Q: What does PBEsol give for platinum-site zinc (ZnPt) in Pt₂Al₃ (P3̄m1) (5.56% Zn doping)?
A: The average DOS within approximately ±0.4 eV of the Fermi level is 0.179 states/eV per atom.

Q: What does r2SCAN give for a (112̄0)-oriented film of BaPdP (≈8-Å-thick layer with the outermost Ba substituted by Sr, indices in the ordered crystal's lattice basis)?
A: The average DOS within approximately ±0.2 eV of the Fermi level is 0.682 states/eV per atom.